Computed values

diamond(100)-(2×1), with one H on each dimer atom, recoil ejection of H from the surface, outermost H atom with 1 H-C bond to the surface, recoil along the outward surface normal, 1.01 nm² cell, 0 K by DFT (r2SCAN) (remark: Bader's method divides the host's own bonds unreliably) -> mean Bader charge on the bonded C neighbors before the kick 0.02 e
CF adsorbed on the hydroxylated anatase TiO$_2$ (001) surface (4.7 terminal OH nm⁻²), adsorbed without dissociation, 0.78/nm² by r²SCAN+rVV10 (remark: a self-trapped state could be lower; the gap nearly closes, so it's sensitive to the cell and method; the real surface's reconstruction is left out; at best metastable, as a reacted form is lower in r2SCAN+rVV10; a bond of the surface opens) -> adsorbate charge state from Bader charge analysis (net charge, electron gain negative) 0.64 e, ΔE$_{vac}$ on adsorption -0.47 eV, adsorbate magnetic moment, Hirshfeld spin analysis, magnitude 0.00 μ_B
Re_3/1T-PtSe$_2$ (monolayer), lowest-energy structure found, unreacted with the surface by r²SCAN+rVV10 (remark: this method missed its lab check; rests on an intact structure that is metastable against reacting with the surface) -> E$_b$ = [n E$_{adatom}$/slab − E$_{cluster}$/slab − (n − 1) E$_{slab}$]/n 1.74 eV, E$_{detach}$ (one atom to an isolated adatom) 3.17 eV, formation energy per atom relative to the bulk metal 4.02 eV, average binding energy per atom of the supported cluster, free-atom reference (positive = bound) 3.94 eV
low quartz (SiO$_2$), pair made of a B atom occupying a Si lattice site and a S atom occupying an O lattice site, ground-state structure at each charge state q by DD-r²SCAN (remark: the supercell may bias an open shell's anisotropy; not checked against measurements) -> lowest eigenvalue of the elastic dipole tensor in charge state 0 (positive for lattice expansion) -3.1 eV, middle principal value of the elastic dipole tensor P$_{ij}$ at q = 0 (positive = expands the crystal) -0.9 eV, highest principal component of the elastic dipole tensor, P$_{max}$ (charge state 0, positive for expansion of the host) 13.1 eV